Calculated properties

According to PBE0-D3(BJ)//ωB97X-D3(BJ), gaseous TiCl4(NCMe) (name: (acetonitrile)tetrachlorotitanium) (remark: not checked against measurements; the ion may have a lower form) has an adiabatic electron affinity (the anion is in loosely held pieces) of 2.90 eV.

At the rev-vdW-DF2 level, H₂ adsorbed on silicon-terminated RhSi(011) with the MnP structure (lattice axes b < a < c) and a precoverage of 18.9 F per nm² (1.58 nm² surface supercell) (remark: this method missed its lab check on clean surfaces; the surface itself rearranges; the layer rearranges into a lower form than its reference; an adsorbed state may be short-lived; the layer has a lower arrangement that the search missed; may include a further rebuilding of the surface) shows an adsorption energy (negative if bound) of -0.07 eV and a change in adsorption energy from the clean surface (positive if weaker) of -0.01 eV.

According to r2SCAN+rVV10//rev-vdW-DF2, Rh(Me-amd)(CO)₂* -> Rh(CH₃NC(CH₃)NCH₂)(CO)₂* + H* on Rh(111) with 23.5×10¹⁴ B cm⁻² preadsorbed (1.57 nm² cell, Me-amd: N,N'-dimethylacetamidinate) (remark: the same calculation in rev-vdW-DF2 missed its lab check on clean surfaces' barriers; the layer has a lower arrangement that the search missed; the surface itself rearranges; the search may have missed a lower arrangement of the layer; the slab's lower magnetic state isn't used) has an energy of the transition state relative to the gas-phase reactant of -2.64 eV.

According to DFT (r2SCAN), a Zn atom (bonded to 4 O; 3.03 Å from the defect) (the higher in coupling of 2 such) at an O vacancy (charge 0; the missing O was bonded to 4 Zn; nearest metals Zn at 1.2 Å, Zn at 1.5 Å, Zn at 2.6 Å, Zn at 3.0 Å and Zn at 3.0 Å) in amorphous In-Zn-O with In:Zn = 1:3 (remark: such values missed their lab check; a learned potential made the glass; it may ionize in a larger cell; includes a lasting rearrangement of the glass) has a quadrupole coupling C_Q of ⁶⁷Zn of 25.0 MHz and a field-gradient asymmetry η of 0.71.

According to DD-PBE0 on HSE06 geometries, Al on Zr's site next to Y on Zr's site in monoclinic ZrO2 (space group P21/c) (charge -1, spin 1/2, about C1 symmetry, nucleus: Y with 7 O at 2.16 to 2.57 Å, part of the defect, 2.57 Å from the atom with the most spin) (remark: this charge is never the stable one; the isotropic part lacks core polarization) has an isotropic ⁸⁹Y hyperfine coupling a of -8.05 MHz and an axial ⁸⁹Y hyperfine coupling b (A∥ = a + 2b) of -1.86 MHz.

At the binary-encounter-Bethe (BEB) theory on G0W0 levels//ωB97X-D3(BJ) level, gaseous BMeI2 (name: diiodo(methyl)borane) (remark: not checked against measurements) shows an electron energy at the peak of the ionization cross section of 58 eV.

According to HSE06 on r2SCAN geometries, a Ga atom (bonded to 4 O at 1.84 to 1.89 Å) in amorphous In-Ga-O with In:Ga = 1:1 (pristine, quenched model 8) (remark: such values missed their lab check; a learned potential made the glass) has a quadrupole coupling C_Q of ⁷¹Ga of 20.0 MHz.

According to r2SCAN+rVV10, an orthorhombic (Pca2_1) HfO₂(001) ferroelectric capacitor with O-terminated IrO₂(100) electrodes at zero bias (8 cation planes thick, rutile IrO2 strained to fit the film, abrupt single-domain model, polarization counted from cubic fluorite, polarized from bottom to top, with one O moved from the film's outermost layer into the electrode at the top interface, one per 79 Å², neutral cell, planes counted from the interface that the polarization points away from) (remark: not checked against measurements; the electrode is strained by up to 5.1%; the film became distorted at an interface) has a defect-induced band shift relative to the Fermi level in cation plane 7 of 0.07 eV and a defect-induced band shift relative to the Fermi level in cation plane 8 of 0.06 eV.

At the hybrid DFT (HSE06) level, the tin-tungsten pair (Sn_{Hf}–W_{Hf}) in monoclinic hafnium(IV) oxide (charge 0, spin 1, about C1 symmetry, nucleus: Hf with 7 O at 2.05 to 2.25 Å, 3.42 Å from the atom with the most spin) (remark: hardly checked against measurements for such a metal; the isotropic part lacks core polarization) shows a principal ¹⁷⁷Hf hyperfine value (smallest in size) of 7.56 MHz, a principal ¹⁷⁷Hf hyperfine value (middle in size) of 8.06 MHz and a principal ¹⁷⁷Hf hyperfine value (largest in size) of 8.66 MHz.

At the r2SCAN+rVV10 level, MoCl5 adsorbed on fluorinated bixbyite In2O3(111), with 3.4 bridging F per nm² (coverage 0.56 per nm², intact) (remark: not checked against measurements; at best metastable, as a reacted form is lower in r2SCAN+rVV10; a bond of the surface opens) shows an adsorption energy (negative if bound) of -2.39 eV.

According to RPBE-D3//r2SCAN+rVV10, GaCl3 adsorbed on Si(111), with one H on each top Si atom (coverage 0.87 per nm², intact) (remark: not checked against measurements; counts from the monomer, though the vapour can be largely dimers) has an adsorption energy (negative if bound) of -0.52 eV.

At the optB88-vdW//rev-vdW-DF2 level, the reaction SiH2I2* → SiH2I* + I* on Si-terminated C54-TiSi2(111) precovered with 15.4 F per nm² (1.36 nm² cell) (remark: the same calculation in rev-vdW-DF2 missed its lab check on clean surfaces' barriers; the layer has a lower arrangement that the search missed; the surface itself rearranges; counts from the reactant's rearranged layer; the top may be too high, as its layer is in a higher form than the reactant's; may include a further rebuilding of the surface; it binds differently on the clean surface) shows an energy of the transition state less that on the clean surface, both relative to the gas of 2.01 eV.